First-principles data

We ran ωB97X-D3(BJ) on gaseous AlCl(OEt)⁻ (singlet, anion of: chloro(ethoxo)aluminium) and found that its charge on the Al atom from Hirshfeld population analysis (HPA) is -0.12 e, its charge on the Cl atom from Hirshfeld population analysis (HPA) is -0.43 e and its net Hirshfeld charge on the ethoxide ligand is -0.45 e.